First-principles data

According to GGA-PBEsol, the band of the bend of OH bonded to two Al (the 2nd highest in wavenumber of 3 such; 2 modes per cell) at the reacting site before the step O-H* + SiCl4 → O-SiCl3* + HCl on hydroxylated α-Al2O3(0001) surface with 15.3 bridging OH groups per nm² (1.4 nm² cell) (remark: such values missed their lab check in r2SCAN+rVV10; less sure, as it couples to atoms that were held) has a harmonic wavenumber (intensity-weighted mean) of 779 cm-1.
According to ωB97X-D3(BJ), gaseous Al(CH3CH(CH3)O)(CH3O)(CH3) has a dipole moment of 1.53 D.
According to a mean-field microkinetic model on optB88-vdW//rev-vdW-DF2 (worse than guessing on published processes), Mo growth on Mo(110) by thermal ALD, half-cycle A: MoO2I2, half-cycle B: HCHO (doses: 10 Pa for 2 s then 100 Pa for 10 s, with 5 s purges) (remark: this model missed its lab check; saturation is unsure, as dense layers rebuild the surface; no growth of Mo, with solid C favoured; that may be false, as this functional puts deposition too far uphill) has a net Mo growth per cycle (100 °C) of 0.00 atoms/nm², a net Mo growth per cycle (200 °C) of 0.00 atoms/nm² and a net Mo growth per cycle (300 °C) of 0.00 atoms/nm².
According to HSE06+D3(BJ)//r2SCAN+rVV10, Co_4 on clean monoclinic HfO2(-111) (unreacted with the surface) (remark: the same calculation in r2SCAN+rVV10 missed its lab check; the program warned about an electronic state) has an energy of the heaped or upright form less the flat-lying form of 0.50 eV.
At the GGA-PBEsol level, MgO in the rock-salt structure with Be occupying 4 of the 16 Mg sites in the cell (one quasi-random cell, (111) film clamped to the lattice of VN, space group P1, pseudocubic axes a ≤ b ≤ c) (remark: not checked against measurements; for one orientation of the dopants) shows a lattice constant a of 4.092 Å, a lattice constant b of 4.109 Å, a lattice constant c of 4.189 Å, a volume per formula unit of 17.59 Å³ and a largest deviation of a cell angle from 90° of 2.4 degrees.
At the harmonic transition-state theory on RPBE//rev-vdW-DF2 level, the reaction Ir(acac)2* → Ir(acac)* + acac* on Si-terminated IrSi(011) (axes b < a < c) (acac: acetylacetonate) shows a log10 of the forward rate constant in s⁻¹ (200 °C) of 9.1, a log10 of the forward rate constant in s⁻¹ (300 °C) of 9.8, a log10 of the forward rate constant in s⁻¹ (400 °C) of 10.3 and a log10 of the backward rate constant in s⁻¹ (300 °C, per site at unit coverages) of 11.3.
According to rev-vdW-DF2, loss of one Cl atom from adsorbed SiCl2I to the surface, forming SiClI* and Cl*, on Si-terminated CoSi2(111) has a Cl-Si distance in the transition state (breaking bond) of 2.83 Å, a magnitude of the transition state's imaginary frequency (rigid slab) of 82 cm-1, a net Bader charge on the adsorbate in the transition state of -0.48 e and a zero-point correction to the forward barrier of -0.02 eV.
According to LC-ωPBE-D3(BJ)/SMD//B3LYP-D4, the aqueous cleavage of the Si-Ge bond of SiH(SiH3)2-GeH3 (a cluster model of SiGe) by HF (3 further explicit waters, etchant at 1 mol/L, associative path) (remark: this method missed its lab check; the change with temperature is unreliable; ωB97M-V's barriers for Ge and SiGe are far above those from measured etch rates) has a log10 of the Eyring rate per bond in s⁻¹ (80 °C, 1 mol/L of etchant) of -7.1.